r2SCAN+rVV10 run on bare Pt(111), C atom (bonded to 3 H and Si; one of 3 alike) of intact adsorbed SiMe3Cl, coverage 0.94 per nm² (remark: at best metastable, as a reacted form is lower) finished: d_min(C–H) = 1.09 Å, d_max(C–H) = 1.10 Å, r(C-Si) = 1.85 Å, vertical distance above the highest heavy atom of the adsorbate-free surface = 3.5 Å